Computed values

Formula	System	Method	Remark	³¹P HFC Axx (principal value of smallest magnitude) [MHz]	Intermediate-magnitude principal value of the ³¹P hyperfine tensor [MHz]	Largest-magnitude principal value of the ³¹P hyperfine tensor [MHz]
GaP	Pt_Ga defect, charge -2, spin 1/2, about Cs symmetry, nucleus: P with 4 Ga at 2.36 to 2.38 Å, 6.03 Å from the atom with the most spin	DFT-HSE06	the isotropic part lacks core polarization	35.7	36.4	50.3
InP	O_P-O_P complex, charge +1, spin 1/2, about Cs symmetry, nucleus: P with 4 In at 2.55 to 2.58 Å, 6.14 Å from the atom with the most spin	DFT-HSE06	this charge is never the stable one; the isotropic part lacks core polarization	2.02	2.20	11.9